When the reaction SiH3Cl(g) → SiH3* + Cl* (dissociative adsorption) at the two atoms of one dimer (bare Si and bare Si) on otherwise H-covered 3C-SiC(001)-2×1 (1.52 nm² cell) is calculated with r2SCAN+rVV10, the Si–Si distance for the bond formed in the reaction, in the product is 2.37 Å and the d(Cl-Si) of the new bond, product is 2.07 Å.